{"compound": "indium phosphide", "system": "P-site C neighboring a vacant P site, charge 0, C1 symmetry", "method": "HSE06 at r²SCAN's lattice", "mean C–In distance over 3 neighbors of the defect C atom in a 64-site cell with one k-point [angstrom]": 2.211}
{"compound": "a-SiO2 (4.1 OH/nm²)", "system": "O atom (bonded to C and Hf; accepting an H bond from O; one of 4 alike) of intact adsorbed Hf(OiPr)4, coverage 0.34 per nm²", "method": "r²SCAN+rVV10", "remark": "one small patch, and a learned potential made the glass; the surface is metastable, as it has a lower form; at best metastable, as a reacted form is lower", "bonded O–C distance [angstrom]": 1.42, "bonded O–Hf distance [angstrom]": 2.00, "H···A contact length of the accepted hydrogen bond (D = O) [angstrom]": 1.67, "height h above the top non-H atom of the adsorbate-free slab [angstrom]": 1.6}
{"compound": "InSb (110) surface, otherwise clean", "system": "reaction H* + H* → H2(g) (recombinative desorption) at two bonded surface atoms (In-H and Sb-H), 1.80 nm² cell", "method": "r²SCAN+rVV10", "Bader partial charge of the reacting antimony atom at the transition state [e]": -0.32, "Bader partial charge of the reacting indium atom at the transition state [e]": 0.62}
{"compound": "gallium nitride", "system": "N-site P neighboring an interstitial F atom, net spin 0 μB at charge +3 and 1 μB at charge +2, in a metastable form at charge +2", "method": "HISS", "remark": "it has rearranged away from the named sites; one charge is never the lowest (negative U); from an extrapolated curve; such barriers missed their lab check, and real ones can be far lower", "height of the crossing point above the initial-state minimum in the configuration coordinate diagram, electron capture at q = +3 [eV]": 0.00, "Marcus barrier for conduction-band electron capture by the +3 charge state [eV]": 0.00, "Marcus activation energy for hole capture by the defect in charge state +2 [eV]": 0.53}
{"compound": "a-In-Ga-O (cation ratio In:Ga = 1:2)", "system": "O atom (bonded to 1 In and 2 Ga; to 2 In and 2 Ga without the defect; 3.63 Å from the defect) at an O vacancy holding one H (charge -1; as H on metal; the missing O was bonded to 1 In and 3 Ga; nearest metals Ga at 1.7 Å, Ga at 1.9 Å, Ga at 2.2 Å, In at 2.5 Å and Ga at 3.4 Å)", "method": "DFT (r2SCAN)", "remark": "such values missed their lab check; a learned potential made the glass; it may ionize in a larger cell; metals trap two of the electrons, and in HSE06 such forms are almost never as stable as charge +1", "¹⁷O quadrupolar coupling constant C_Q [MHz]": 5.36, "quadrupolar asymmetry": 0.75}
{"compound": "gas-phase ligand exchange Al(CH3)2Cl + Si(CH3)3(N(CH3)2) → Al(N(CH3)2)(CH3)Cl + Si(CH3)4", "method": "ωB97X-D3(BJ)", "r(Al–N) for the bond formed in the first product [angstrom]": 1.76, "Mayer bond index for the Al-N bond formed in the first product": 1.19, "q_Al (Hirshfeld, product 1) [e]": 0.56, "distance between the newly bonded Si and C atoms in the second product [angstrom]": 1.88, "Mayer bond order (MBO) of the newly formed Si–C bond in the second product": 1.12, "Hirshfeld atomic charge of Si in the second reaction product [e]": 0.39}
{"compound": "bare rutile GeO2(110)", "system": "etch step NF3(g) → F (on 1 Ge) + NF2 (on 1 O) (NF3 breaking its N-F bond), 1.07 nm² cell", "method": "r²SCAN+rVV10", "remark": "not checked against measurements; sensitive to the slab's thickness", "binding energy of the reactant to the surface (negative if bound) [eV]": -0.44, "product energy minus the sum of the isolated reactant energies [eV]": -1.84}
{"compound": "the gas-phase dissociative ionization e⁻ + Cr(C6H6)(CO)2 → Cr(CO)2⁺ + C6H6 + 2 e⁻", "method": "PBE0-D3(BJ)//ωB97X-D3(BJ)", "remark": "not checked against measurements; a ground state's spin is unsure", "thermochemical threshold E_th(0 K) [eV]": 7.69}
{"compound": "HZO", "space_group": "Pc, monoclinic", "system": "Hf-site W neighboring an interstitial H atom, net spin 0 μB at charge +3 and 1 μB at charge +2", "method": "hybrid DFT (HSE06)", "remark": "the pair isn't bound at some charges", "generalised configuration coordinate offset ΔQ between the +3 and +2 charge states [amu^½ Å]": 2.04, "largest atom displacement on changing charge state, +3/+2 [angstrom]": 0.14}
{"compound": "hexagonal tantalum nitride", "space_group": "P-6m2, hexagonal", "system": "solute Cd atoms, rich limits set by the pure elements or spontaneous vacancies, ignoring other compounds", "method": "optB86b-vdW on r²SCAN geometries", "remark": "the same calculation in r2SCAN missed its lab check; a structure wasn't relaxed in its final electronic state; may not be converged with the cell's size; this route is in doubt", "equilibrium activation energy for diffusion by the N vacancy mechanism, relative to its most stable site (Ta-rich limit) [eV]": 10.48, "equilibrium E_a for N-vacancy-assisted diffusion from the ground-state site, N-rich [eV]": 18.48}
{"compound": "the aqueous reaction H2O2 + Sc(OH)2(OScF2(H2O))(H2O) → ScF2(OOH)(H2O) + Sc(OH)3(H2O)", "system": "undissociated molecules at 1 mol/L in pure water, no explicit solvent", "method": "ωB97M-V/C-PCM//B3LYP-D4", "remark": "checked against only a few measurements", "reaction free energy at 25 °C [kJ mol⁻¹]": 24.1}
{"compound": "a shorted capacitor of polar (Pca21) Hf0.5Zr0.5O2 (001) between O-ended IrO2(100) electrodes", "system": "8 cation planes thick, ordered alloy, rutile IrO2 strained to fit the film, abrupt single-domain model, polarization counted from cubic fluorite, with 1/2 O removed and 1/2 F added for each outermost cation at its top interface, polarized toward the top interface", "method": "TASK on r²SCAN+rVV10 geometries", "remark": "not checked against measurements; an electrode reconstructed; the film became distorted at an interface; the reference film became distorted at an interface", "Φ_n(top interface) − Φ_n(stoichiometric top interface) [eV]": 0.11}
{"compound": "CH3CH(CH2)CH3 group transfer from adsorbed Al(CH3CH(CH2)CH3)(CH2CHCH2) to the Al-terminated Ni2Al3(10-11) surface leaving adsorbed Al(CH2CHCH2)", "method": "rev-vdW-DF2", "Al-C bond length in the transition state (breaking bond) [angstrom]": 2.80, "TS imaginary mode frequency with a frozen slab (absolute value) [cm⁻¹]": 49, "zero-point energy contribution to the forward activation barrier [eV]": -0.02}
{"compound": "magnesium oxide", "system": "Mg-site Ga neighboring Mg-site Ti, in its lowest form at each charge", "method": "hybrid DFT (HSE06)", "remark": "the supercell may bias an open shell's anisotropy; not checked against measurements", "lowest eigenvalue of the elastic dipole tensor in charge state -1, with the Fermi level at the VBM (positive for lattice expansion) [eV]": 12.1, "intermediate principal value of the force dipole tensor (elastic dipole, positive for dilation of the crystal) in the -1 charge state, E_F at the valence band top [eV]": 18.5, "maximum principal elastic dipole, charge -1, E_F − E_VBM = 0 (positive for expansion) [eV]": 20.7}
{"compound": "F-covered (15.3 per nm²) rearranged C54-TiSi2(001), starting from the bare surface", "system": "removal of one surface atom as TiF4(g), 1.57 nm² cell", "method": "RPBE//r²SCAN+rVV10", "remark": "not checked against measurements; a rebuilt layer, which a real surface needn't reach; an upper bound", "minimum removal energy over the sites sampled, any ligands coming from the surface [eV]": 1.85}
{"compound": "a-In-Zn-O (cation ratio In:Zn = 1:3)", "system": "Zn atom (bonded to 4 O; 2.41 Å from the defect) at an O vacancy with one H 3.7 Å away (charge -1; as H on metal; the missing O was bonded to 4 Zn; the metals nearest to the vacant site are Zn at 1.3 Å, Zn at 1.7 Å, Zn at 1.7 Å, Zn at 2.8 Å and In at 3.3 Å)", "method": "HSE06 on r²SCAN geometries", "remark": "such values missed their lab check; a learned potential made the glass; it may ionize in a larger cell; metals trap two of the electrons, and in HSE06 such forms are almost never as stable as charge +1; includes a lasting rearrangement of the glass", "QCC C_Q for Zn-67 [MHz]": 31.4}
{"compound": "Ti(CH3)* dissociation to Ti* + CH3* over Si/Ti-terminated Ti5Si3(0001)", "method": "RPBE//rev-vdW-DF2", "remark": "the program warned about an electronic state", "transition-state energy relative to the adsorbed reactant [eV]": 0.74}
{"compound": "a-Al2O3 (7.2 OH/nm²)", "system": "C atom (in C12H33N4Zr; bonded to 3 H and C; C-C 1.51 Å) of reacted Zr(NEtMe)4 (turned into C12H33N4Zr (with H from the slab, on O)), coverage 0.45 per nm²", "method": "r²SCAN on r²SCAN+rVV10 geometries", "remark": "one small patch, and a learned potential made the glass; the surface is metastable, as it has a lower form; other products may be lower", "Bader charge on C in the ground state [e]": -0.02, "C Bader charge (core-hole state, incl. hole charge) [e]": -1.13, "increase in the adsorbate's Bader electron population with the core hole (an overestimate of the charge transfer)": 0.07}
{"compound": "amorphous In-Zn oxide (In:Zn = 5:1)", "system": "In atom (bonded to 5 O at 2.08 to 2.15 Å), defect-free, quenched sample 4", "method": "HSE06 on r²SCAN geometries", "remark": "such values missed their lab check, which had only other elements; a learned potential made the glass", "¹¹⁵In C_Q [MHz]": 207}
{"compound": "AlN(0001) with three F for every four top Al atoms", "system": "reaction Al(OCH3)2* + F* + Si(CH3)3(OCH3)(g) → Al(OCH3)3* + SiF(CH3)3(g) at a top Al atom (originally bonded to 3 N and 3 F), 1.33 nm² cell", "method": "ωB97M-V//r²SCAN+rVV10", "remark": "not checked against measurements; a state may be metastable; the polar slab has an unscreened field", "reaction energy of the ligand uptake step [eV]": -0.48}
{"compound": "monoclinic hafnium oxide", "system": "Hf-site Ti neighboring an interstitial Li atom, charge 0, spin 1/2, about C1 symmetry, nucleus: Ti with 7 O at 2.02 to 2.41 Å and 1 Li at 2.31 Å, part of the defect and with the most spin", "method": "PBEsol on HSE06 geometries", "N↑ − N↓ in the atom's Voronoi cell [electrons]": 0.805}
{"compound": "a regular Si-O bond near the interface of amorphous Hf0.5Zr0.5O2 on amorphous SiO2", "system": "1.5 Å into the amorphous SiO2 from interface 1, total charge 0, reaction: Si-O + H2O → Si-OH + H-O", "method": "HISS", "remark": "one path at one site in one model; an end point may not be fully relaxed; may include a change elsewhere in the stack; not checked against measurements", "reaction energy [eV]": -0.17}
{"compound": "pristine Cu2O(111)", "system": "O atom (bonded to H and C; donating an H bond to O) of intact adsorbed acetic acid, coverage 0.81 per nm²", "method": "PBEsol ΔSCF on r²SCAN+rVV10 geometries", "remark": "its lab check passed, but had no case like this; another termination may be more stable; the surface is metastable, as it has a lower form; includes a rearrangement of the slab; less sure, as electrons probably drifted into a level that the hole pulls down", "O 1s BE (vs. E_vac of the adsorbate-free surface, one-point calibration to experiment) [eV]": 538.54, "binding energy offset of the oxygen 1s photoemission peak from the substrate's own peak [eV]": 2.53}
{"compound": "interstitial F near the interface of amorphous HfO2 on amorphous InGaZn4O7", "system": "0.4 Å into the amorphous InGaZn4O7 from interface 2, bonded to 2 Hf at charge +1, bonded to 1 Hf at charge -1", "method": "TASK", "remark": "one site in one model; a metastable level in HSE06; the glass itself may hold the carrier; includes a wider rearrangement of the stack; the defect moves or rebonds away from this site; not converged with the cell's size; its depth differs with its charge; the same calculation in HSE06 missed its lab check", "trap energy E_T − E_V for the 0/-1 transition, with respect to the a-InGaZn4O7 valence band [eV]": 0.14}
{"compound": "polar orthorhombic HfO2 (space group 29) with cation-site Sc at 6.25% and compensating O vacancies on 1.56% of the O sublattice", "system": "(111) film at +2% biaxial strain, one quasi-random Hf30Sc2O63 cell, uniform polarization reversal through the tetragonal structure", "method": "DFT (r2SCAN)", "remark": "the same calculation in r2SCAN+rVV10 missed its lab check; real films switch at far lower fields", "intrinsic switching field from the maximum slope of the energy path, forward [MV/cm]": 10.3, "E_c (intrinsic, max. path slope, backward) [MV/cm]": 11.7}
{"compound": "monoclinic ZrO2", "space_group": "P21/c", "system": "Nb on Zr's site, charge -1, spin 1, about C1 symmetry, nucleus: O with 2 Zr at 2.01 to 2.09 Å and 1 Nb at 2.13 Å, 2.13 Å from the atom with the most spin", "method": "DD-PBE0 on HSE06 geometries", "¹⁷O hyperfine coupling (A_xx + A_yy + A_zz)/3 [MHz]": 3.17, "A_dip(¹⁷O) (A∥ = A_iso + 2A_dip) [MHz]": 1.33, "C_Q(¹⁷O) [MHz]": -1.39, "N↑ − N↓ in the atom's Voronoi cell [electrons]": 0.070}
{"compound": "interfacial Ag in coherently matched Ir(111)/Ru(0001)", "system": "one solute atom per 0.77 nm², matched at 1:1 surface cells, rotated by 0°, Ru strained by 0.5% and 0.5%", "method": "DFT (PBEsol)", "remark": "the same calculation in r2SCAN missed its lab check; an idealized interface, with no sites tried inside the Ru; the conductor would break within itself first", "Rice-Wang change in cleavage work per impurity atom (negative when embrittling), impurity left on the Ru side of the cleaved interface [eV]": -1.25}
{"compound": "gaseous TiCl3(dmp)⁻", "system": "doublet, anion of: trichloro(3-dimethylaminopropyl)titanium", "method": "ωB97X-D3(BJ)", "net atomic charge of titanium in the Hirshfeld scheme [e]": 0.27, "min. signed Hirshfeld charge on one Cl atom [e]": -0.37, "most positive Cl net atomic charge by Hirshfeld partitioning [e]": -0.33, "Hirshfeld charge on the 3-dimethylaminopropyl ligand [e]": -0.23, "Hirshfeld spin population on the Ti atom": 0.91, "minimum Hirshfeld spin population on any Cl atom": 0.02}
{"compound": "C substituting for O, with H added, near the a-Al2O3/a-InGa3Zn2O8 interface", "system": "1.8 Å into the amorphous InGa3Zn2O8 from interface 1", "method": "TASK", "remark": "one site in one model; one charge is only metastable; the glass itself may hold the carrier; the passivant doesn't stay bonded at the defect; includes a wider rearrangement of the stack; an unsure charge correction; its depth differs with its charge; the same calculation in HSE06 missed its lab check", "trap energy E_T − E_V for the +5/+4 transition, with respect to the a-InGa3Zn2O8 valence band [eV]": 3.38}
{"compound": "Ti-doped polar orthorhombic ZrO2 (Pca2₁) with Ti on 12.5% of cation sites", "system": "(111) film at 0% biaxial strain, one quasi-random Zr28Ti4O64 cell, uniform polarization reversal through the tetragonal structure", "method": "DFT (LDA)", "remark": "the same calculation in r2SCAN+rVV10 missed its lab check; real films switch at far lower fields", "intrinsic switching field from the maximum slope of the energy path, forward [MV/cm]": 8.5, "E_c (intrinsic, max. path slope, backward) [MV/cm]": 11.2}
{"compound": "reaction AlCl3* → AlCl2* + Cl* on Al-terminated θ-CuAl2(001) precovered with 2.2 dmap per nm²", "system": "1.83 nm² cell, dmap: 1-dimethylamino-2-propoxide", "method": "RPBE//rev-vdW-DF2", "remark": "the layer rearranges into a higher form than its reference, and a lower one may exist; the clean surface's cell may differ in width", "change in transition-state energy from the clean surface, with both energies relative to the gas [eV]": 1.25}
{"compound": "CH2CH2I adsorbed on Mo(110) precovered with 10.7 O per nm²", "system": "1.12 nm² cell", "method": "rev-vdW-DF2", "remark": "this method missed its lab check on clean surfaces; the layer rearranges into a higher form than its reference, and a lower one may exist; an adsorbed state may be short-lived; the layer has a lower arrangement that the search missed", "shift in adsorption energy vs. the clean surface (positive if weaker) [eV]": -0.02}